Computed values

Compound  Space group  Method  Result
ZrTiSi2  P21/m  DFT (PBE)  mean density of states in a window of roughly ±0.4 eV centred on EF 0.387 states/eV per atom
Pb₂ZrRuO₆  R3m  MACE-MPA-0 (machine-learned potential)  E_f -1.8 eV atom⁻¹